First-principles data

clean m-HfO2(-111), surface Hf atom (bonded to 6 O, and to Cl of the adsorbate; 1.3 Å below the adsorbate-free surface's top heavy atom; one of 3 alike) beside reacted SiMe2Cl2 (split into C2H6ClSi (on Hf and O) and Cl (on Hf)), surface coverage 0.76 nm⁻²
functional: PBEsol ΔSCF on r2SCAN+rVV10 geometries
remark: its lab check passed, but had no case like this; its calibration, in a metal, may not carry over; other products may be lower; less sure for a transition metal in a compound
Hf 4f7/2 core-level binding energy (CLBE, from the surface's pre-adsorption vacuum level, aligned to one measured peak): 21.37 eV